Calculated properties

[r2SCAN-D4//ωB97X-D3(BJ)] gas-phase dissociative electron attachment e⁻ + SnMeBr → SnMe + Br⁻ (remark: not checked against measurements): thermochemical threshold at 0 K = 0.18 eV
[ωB97M-V//ωB97X-D3(BJ)] gas-phase dissociative electron attachment e⁻ + MoCl5(NHtBu) → MoCl4(NHtBu) + Cl⁻ (remark: not checked against measurements; far from the other functionals; the neutral has a lower form): thermochemical threshold at 0 K = -2.63 eV
[ωB97M-V//ωB97X-D3(BJ)] the gas-phase dissociative ionization e⁻ + IrBr2 → IrBr⁺ + Br + 2 e⁻ (remark: not checked against measurements): thermochemical threshold at 0 K = 12.17 eV
[CCSD(T)//ωB97X-D3(BJ)] dissociative ionization of gaseous SiCl(NH2) to SiCl⁺ + NH2 + 2e⁻ by electron impact (remark: not checked against measurements): thermochemical threshold at 0 K = 11.79 eV
[ωB97M-V//ωB97X-D3(BJ)] the gas-phase dissociative electron attachment e⁻ + SnI3 → SnI2 + I⁻ (remark: not checked against measurements): thermochemical threshold at 0 K = -1.97 eV
[PBE0-D3(BJ)//ωB97X-D3(BJ)] EI fragmentation RuO(OH)2 + e⁻ → [OH]⁺ + RuO(OH) + 2e⁻ (gas phase) (remark: not checked against measurements; a ground state's spin is unsure): thermochemical threshold at 0 K = 16.46 eV
[ωB97M-V//ωB97X-D3(BJ)] gas-phase DEA reaction NiH2 + e⁻ → NiH⁻ + H (remark: not checked against measurements; a ground state's spin is unsure): thermochemical threshold at 0 K = 1.61 eV
[r2SCAN-D4//ωB97X-D3(BJ)] gas-phase reaction e + Mo(O)HCl → Mo(O)H + Cl⁺ + 2e (remark: not checked against measurements): thermochemical threshold at 0 K = 17.74 eV
[r2SCAN-D4//ωB97X-D3(BJ)] gas-phase ion-pair formation e⁻ + SiF2(OEt) → SiF2⁻ + OEt⁺ (rearranged) + e⁻ (remark: not checked against measurements): thermochemical threshold at 0 K = 8.91 eV
[B2GP-PLYP-D3(BJ)//ωB97X-D3(BJ)] the gas-phase dissociative ionization e⁻ + SnH(NH2)2 → Sn(NH2)2 + H⁺ + 2 e⁻ (remark: not checked against measurements): thermochemical threshold at 0 K = 14.49 eV
[CCSD(T)//ωB97X-D3(BJ)] gas-phase dissociative electron attachment e⁻ + InMe2(OMe) → InMe2⁻ + OCH3 (remark: not checked against measurements): thermochemical threshold at 0 K = 2.16 eV
[CCSD(T)//ωB97X-D3(BJ)] the gas-phase dissociative ionization e⁻ + tBuBr → CH3CBrCH3⁺ + CH3 + 2 e⁻, parent molecule: tert-butyl bromide: thermochemical threshold at 0 K = 10.99 eV
[ωB97M-V//ωB97X-D3(BJ)] electron-induced dipolar dissociation of gaseous HfF2(OH)2 into HfF2(OH)⁺ and OH⁻ (remark: not checked against measurements): thermochemical threshold at 0 K = 11.46 eV
[ωB97M-V//ωB97X-D3(BJ)] gas-phase dissociative electron attachment e⁻ + SiEt(OMe)3 → SiEt(OMe)2 + OCH3⁻ (remark: not checked against measurements): thermochemical threshold at 0 K = 3.80 eV
[r2SCAN-D4//ωB97X-D3(BJ)] CF3⁻ + CF3CFC(O)CF3 fragmentation channel in DEA to gaseous C5F10O, parent molecule: perfluoro(3-methyl-2-butanone) (remark: not checked against measurements): thermochemical threshold at 0 K = 1.47 eV
[ωB97M-V//ωB97X-D3(BJ)] gas-phase dissociative electron attachment e⁻ + GeH3Me → GeH3⁻ + CH3 (remark: not checked against measurements): thermochemical threshold at 0 K = 1.68 eV